{"formula": "tetragonal MoNb3Ta4", "sg": "P4/mmm", "xc": "DFT-PBEsol", "lowest optical-branch frequency at the BZ center (negative for an imaginary mode) [cm-1]": 36.20, "phonon-limited in-plane resistivity ρab at 300 K [μΩ-cm]": 13.61, "phonon-limited resistivity along the c axis at 300 K [μΩ-cm]": 18.76, "total EPC strength λ": 0.845, "conduction-electron mean free path at 300 K [nm]": 3.847}
{"formula": "trigonal Al2Mg2S3Te2", "sg": "P-3m1", "case": "biaxially strained by -2.4% in the (0001) plane, cell otherwise fixed", "xc": "rVV10", "lowest optical-branch frequency at the BZ center (negative for an imaginary mode) [cm-1]": 33.02}
{"formula": "rhombohedral AlBiLiO6Sc", "sg": "R3", "case": "+1.5% uniaxial strain parallel to [1-100]", "xc": "DFT-r2SCAN", "lowest optical-branch frequency at the BZ center (negative for an imaginary mode) [cm-1]": 171.7, "mean clamped-ion dielectric constant": 4.614, "long-wavelength refractive index n∞ averaged over polarisation directions": 2.148}
{"formula": "tetragonal Au3Ni", "sg": "P4/mmm", "xc": "DFT-HSE06", "lowest optical-branch frequency at the BZ center (negative for an imaginary mode) [cm-1]": 77.47}
{"formula": "Sb4SSeTe4", "sg": "Pm", "xc": "rVV10", "lowest optical-branch frequency at the BZ center (negative for an imaginary mode) [cm-1]": 21.15}
{"formula": "tetragonal Ba2HfS4", "sg": "I4/mmm", "case": "biaxially strained by -0.75% in the (001) plane", "xc": "DFT-PBEsol", "lowest optical-branch frequency at the BZ center (negative for an imaginary mode) [cm-1]": 34.25}
{"formula": "monoclinic Ba2FN2", "sg": "C2/c", "xc": "DFT-HSE06", "lowest optical-branch frequency at the BZ center (negative for an imaginary mode) [cm-1]": 61.76}
{"formula": "rhombohedral ruthenium", "sg": "R-3m", "xc": "SOGGA", "lowest optical-branch frequency at the BZ center (negative for an imaginary mode) [cm-1]": 138.1}
{"formula": "orthorhombic Al4CuIr2Pt", "sg": "C222", "xc": "DFT-PBEsol", "lowest optical-branch frequency at the BZ center (negative for an imaginary mode) [cm-1]": 82.74}
{"formula": "trigonal Ca2F2S", "sg": "P-3m1", "case": "+1.5% shear deformation between [0001] and [1-100]", "xc": "DFT-HSE06", "lowest optical-branch frequency at the BZ center (negative for an imaginary mode) [cm-1]": 151.8}
{"formula": "monoclinic NiS3Si", "sg": "C2/m", "case": "at the lattice parameters of PdSiS3", "xc": "rVV10", "lowest optical-branch frequency at the BZ center (negative for an imaginary mode) [cm-1]": 50.31}
{"formula": "Y2Zr2GeSi", "sg": "P4mm", "xc": "DFT-PBEsol", "lowest optical-branch frequency at the BZ center (negative for an imaginary mode) [cm-1]": 105.3, "phonon-limited in-plane resistivity ρab at 300 K [μΩ-cm]": 46.15, "phonon-limited resistivity along the c axis at 300 K [μΩ-cm]": 103.1, "total EPC strength λ": 0.455, "conduction-electron mean free path at 300 K [nm]": 3.213}